Computed values

We ran PBEsol on rhombohedral Ga₂CO in R3m, #160 (remark: without LO-TO splitting) and found that its top optical phonon is 667 cm-1.